crystal  symmetry  system  theory  EA [eV]
LiNa3S4(11-20)  P-6m2  4.3 Å film  DFT-PBEsol  2.26